DFT results

vacancy-compensated In-doped Pca2₁ HfO2, In on 6.25% of cation sites and vacancies on 1.56% of O sites, (111) epitaxial film, biaxial strain of +2%, alloy modelled by one Hf30In2O63 SQS, spatially uniform switching via a tetragonal structure by r2SCAN+rVV10 (remark: the tetragonal structure is distorted) → VTS per cation 33.87 Å³, theoretical VBM–CBM gap (at the transition state) 4.0 eV
corundum (Al2O3), pair made of Hf on the Al site and Zr on the Al site, charge 0, atom: Zr with 6 O at 2.08 to 2.19 Å and 1 Hf at 2.60 Å, part of the defect by r2SCAN ΔSCF (remark: such values missed their lab check, which had only other elements; less sure, as charge may have moved towards the hole) → Zr 3d core-level binding energy shift relative to substitutional Zr on the Al site in charge state +1 -3.49 eV, final-state contribution to the Zr 3d core-level shift relative to Zr on the Al site in charge state +1 -0.51 eV